Calculated properties

GGA-PBEsol run on PtNi2 (P-3m1, no. 164) finished: unit-cell edge length a = 2.628 Å, unit-cell parameter c = 6.155 Å, ρ = 14.10 g cm⁻³, mean nearest-neighbor separation = 2.485 Å
PET-MAD-S 1.6 (machine-learned potential) run on Pb2AlBiO6 (Fm-3m, no. 225), at a pressure of 6 GPa finished: V/N = 12.3 Å^3/atom